First-principles data

methylated amorphous SiO2 (a model of SiOCH), with 2.8 Si-CH3 and 1.4 OH per nm², reaction O-H* + SiH4 → O-SiH3* + H2, 1.45 nm² cell, gas at 10 Pa by transition-state theory on rev-vdW-DF2//r2SCAN+rVV10 (remark: not checked against measurements; one patch of a glass that a learned potential made; the slab may have a lower form) => log10 of the rate constant of desorption of the gaseous product in s⁻¹ (250 °C) 12.3